DFT results

AFQMC on cohesion (with the RPA's size correction) predicts that cubic KTl2ScF6 in Fm-3m has an AFQMC cohesive energy of 4.537 eV atom⁻¹ and a correlation share of E_coh of 29 %.
AFQMC on cohesion (with the RPA's size correction) gives reidite (zirconium silicate) an AFQMC cohesive energy of 7.04 eV atom⁻¹ and a correlation share of E_coh of 31 %.
AFQMC on cohesion (with the RPA's size correction) gives orthorhombic Cs2NaSb in Cmcm an AFQMC cohesive energy of 1.85 eV atom⁻¹ and a correlation share of E_coh of 57 %.
AFQMC on cohesion (with the RPA's size correction) gives monoclinic GeSbSe in C2/m an AFQMC cohesive energy of 3.25 eV atom⁻¹ and a correlation share of E_coh of 61 %.
AFQMC on cohesion (with the RPA's size correction) predicts that tetragonal Ag2BeGeSe4 in I-4 has an AFQMC cohesive energy of 3.406 eV atom⁻¹ and a correlation share of E_coh of 45 %.
AFQMC on cohesion (with the RPA's size correction) predicts that CaPbTe2 in R-3m has an AFQMC cohesive energy of 3.632 eV atom⁻¹ and a correlation share of E_coh of 43 %.
AFQMC on cohesion (with the RPA's size correction) predicts that layered α-lithium aluminate has an AFQMC cohesive energy of 5.70 eV atom⁻¹ and a correlation share of E_coh of 30 %.
AFQMC on cohesion (with the RPA's size correction) predicts that tetragonal Ba2Sr2As2O in I4/mmm has an AFQMC cohesive energy of 4.07 eV atom⁻¹ and a correlation share of E_coh of 38 %.
AFQMC on cohesion (with the RPA's size correction) predicts that orthorhombic sodium peroxide in Immm has an AFQMC cohesive energy of 3.17 eV atom⁻¹ and a correlation share of E_coh of 52.5 %.
AFQMC on cohesion (with the RPA's size correction) gives cubic lithium magnesium nitride in F-43m an AFQMC cohesive energy of 3.46 eV atom⁻¹ and a correlation share of E_coh of 44.3 %.
AFQMC on cohesion (with the RPA's size correction) predicts that TiGeO4 in P2/c has an AFQMC cohesive energy of 5.80 eV atom⁻¹ and a correlation share of E_coh of 43 %.
AFQMC on cohesion (with the RPA's size correction) gives Ruddlesden-Popper strontium orthotitanate in I4/mmm an AFQMC cohesive energy of 5.99 eV atom⁻¹ and a correlation share of E_coh of 37 %.
AFQMC on cohesion (with the RPA's size correction) gives tetragonal RbNaS in P4/nmm an AFQMC cohesive energy of 2.92 eV atom⁻¹ and a correlation share of E_coh of 35 %.
AFQMC on cohesion (with the RPA's size correction) gives trigonal Na2CaO2 in P-3m1 an AFQMC cohesive energy of 3.939 eV atom⁻¹ and a correlation share of E_coh of 39 %.
AFQMC on cohesion (with the RPA's size correction) predicts that chalcopyrite BeSiAs2 has an AFQMC cohesive energy of 3.85 eV atom⁻¹ and a correlation share of E_coh of 43 %.
AFQMC on cohesion (with the RPA's size correction) gives tetragonal NaBaTeF in P4/nmm an AFQMC cohesive energy of 4.039 eV atom⁻¹ and a correlation share of E_coh of 28 %.
AFQMC on cohesion (with the RPA's size correction) predicts that tetragonal MgInGaSe4 in I-4 has an AFQMC cohesive energy of 3.44 eV atom⁻¹ and a correlation share of E_coh of 39.3 %.
AFQMC on cohesion (with the RPA's size correction) predicts that monoclinic AlNbO4 in C2/m has an AFQMC cohesive energy of 6.664 eV atom⁻¹ and a correlation share of E_coh of 37 %.
AFQMC on cohesion (with the RPA's size correction) gives rhombohedral ordered MgTe0.5Se0.5 in R3m an AFQMC cohesive energy of 3.299 eV atom⁻¹ and a correlation share of E_coh of 30 %.
AFQMC on cohesion (with the RPA's size correction) predicts that monoclinic boron carbide in Cm has an AFQMC cohesive energy of 6.43 eV atom⁻¹ and a correlation share of E_coh of 26 %. In the lab, B4C (R-3m) shows a cohesive energy of 3020 kJ/mol.
AFQMC on cohesion (with the RPA's size correction) gives CuZn2GaTe4 in I-42m an AFQMC cohesive energy of 2.83 eV atom⁻¹ and a correlation share of E_coh of 49 %.
AFQMC on cohesion (with the RPA's size correction) predicts that ilmenite-type sodium bismuthate has an AFQMC cohesive energy of 3.627 eV atom⁻¹ and a correlation share of E_coh of 63 %.
AFQMC on cohesion (with the RPA's size correction) predicts that rock-salt magnesium selenide has an AFQMC cohesive energy of 3.59 eV atom⁻¹ and a correlation share of E_coh of 33.9 %. In experiments on MgSe (phase not stated), the cohesive energy is 662 kJ/mol (heats of formation).
AFQMC on cohesion (with the RPA's size correction) gives anti-Ruddlesden–Popper Ba4As2O in I4/mmm an AFQMC cohesive energy of 4.01 eV atom⁻¹ and a correlation share of E_coh of 40.6 %.
AFQMC on cohesion (with the RPA's size correction) predicts that tetragonal Ra2HCl2F in P4/nmm has an AFQMC cohesive energy of 4.147 eV atom⁻¹ and a correlation share of E_coh of 24 %.
AFQMC on cohesion (with the RPA's size correction) gives cubic silicon tetrafluoride in I-43m an AFQMC cohesive energy of 5.05 eV atom⁻¹ and a correlation share of E_coh of 26.5 %.
AFQMC on cohesion (with the RPA's size correction) predicts that half-Heusler lithium zinc nitride has an AFQMC cohesive energy of 3.01 eV atom⁻¹ and a correlation share of E_coh of 54 %.
AFQMC on cohesion (with the RPA's size correction) gives tetragonal MgIn2GeN4 in I-42m an AFQMC cohesive energy of 4.162 eV atom⁻¹ and a correlation share of E_coh of 52 %.
AFQMC on cohesion (with the RPA's size correction) predicts that anti-La2O3-type magnesium nitride has an AFQMC cohesive energy of 3.668 eV atom⁻¹ and a correlation share of E_coh of 46 %. When Mg3N2 (Ia-3) is measured, the cohesive energy is 439.58 kcal/mol (0 K).
AFQMC on cohesion (with the RPA's size correction) predicts that LiCaAlN2 in P21/c has an AFQMC cohesive energy of 4.561 eV atom⁻¹ and a correlation share of E_coh of 41 %.
AFQMC on cohesion (with the RPA's size correction) predicts that monoclinic potassium dititanate in C2/m has an AFQMC cohesive energy of 5.58 eV atom⁻¹ and a correlation share of E_coh of 42 %.
AFQMC on cohesion (with the RPA's size correction) gives scheelite-type SrMoO4 in I41/a an AFQMC cohesive energy of 5.87 eV atom⁻¹ and a correlation share of E_coh of 48.9 %.